DFT results

According to HSE06, a sheet of FeI2 has a largest atomic spin magnetic moment of 3.555 Bohr magnetons. At the PBE level, AgHF2 (space group R-3m) (on the lattice of NaHF2) shows a calculated smallest valence-to-conduction band gap at the same k-point of 1.342 eV. At the WC level, WFe (space group Cmmm, no. 65) (+2% uniaxial strain along [001]) shows a magnetic moment of 0.00 μB/atom. At the RPBE level, rock-salt NbC (space group Fm-3m) (at 4.5 GPa) shows a N(E) within ~0.2 eV of EF of 0.370 states/eV per atom and a Fermi velocity averaged over the Fermi surface of 8.042 10⁵ m/s. In the lab, Au (Fm-3m) shows a shear modulus of 28.5 GPa (fcc), a Young's modulus of 74.5 GPa (polycrystal, cast), a C11 of 192.44 GPa (single crystal, 296.5 K) and a C12 of 163.1 GPa (single crystal, 300 K, adiabatic). At the LDA level, Au (space group Fm-3m) shows a N(E) within ~0.2 eV of EF of 0.280 states/eV per atom, a Fermi velocity averaged over the Fermi surface of 13.46 10⁵ m/s, a GH of 25.30 GPa, an E_Hill of 72.76 GPa, an elastic constant C11 of 214.1 GPa and an elastic constant C12 of 186.3 GPa. At the PBEsol level, V3AlC2 (space group P63/mmc, no. 194) (on the lattice of Mo3AlC2) shows a N(E) within ~0.4 eV of EF of 0.705 states/eV per atom. At the LDA level, CoNiSi4 (space group C2/m, no. 12) (+3% uniaxial strain along [001]) shows a N(E) within ~0.4 eV of EF of 0.208 states/eV per atom. According to PBEsol, Ti2HfMoC4 (space group P2/m, no. 10) (+2.4% uniaxial strain along [001]) has a N(E) within ~0.2 eV of EF of 0.394 states/eV per atom. At the PBE+D3(BJ) level, ordered In0.25Ga0.75Se (space group P3m1, no. 156) shows a mh* (harmonic average over directions) of 0.171 mₑ, a GH of 18.00 GPa, an E_Hill of 45.06 GPa, an elastic constant C11 of 83.73 GPa and an elastic constant C12 of 24.49 GPa. According to PET-OMAD-S (machine-learned potential), NaZnP (space group P4/nmm, no. 129) has an average volume per atom of 18.4 Å³ per atom. At the r2SCAN+rVV10 level, FeRu (space group Pm-3m, no. 221) shows a N(E) within ~0.2 eV of EF of 1.099 states/eV per atom, a Fermi velocity averaged over the Fermi surface of 3.147 10⁵ m/s, an electron spin polarization in an energy window around EF of 64.56 % and a largest atomic spin magnetic moment of 3.125 Bohr magnetons. At the rigid-ion Morse (force field) level, MgZnO2 (space group R3m) (-2.25% biaxial strain in the (10-10) plane) shows an average volume per atom of 11.7 Å³ per atom. At the optB88-vdW level, LiCuF2 (space group P4/mmm, no. 123) (remark: doubtful: it relaxed to a cell whose proportions differ from the given one's by over 8%) shows an average volume per atom of 10.9 Å³ per atom. According to PBE+U, Ni2PO5 (space group I41/amd, no. 141) has a unit-cell edge length a of 5.359 Å and a lattice parameter c of 12.08 Å. According to PBE, Li6ZnO4 (space group P42/nmc, no. 137) (+0.5% biaxial strain in the (001) plane) has an average volume per atom of 9.2 Å³ per atom. At the PBE level, Si4Ge3C (space group P-43m) (-1% uniaxial strain along [111]) shows a density of states at the Fermi level of 0.061 states/eV per atom, a strain energy per atom of 1.089 meV atom⁻¹ and a uniaxial stress σ (positive in tension) of -1.812 GPa.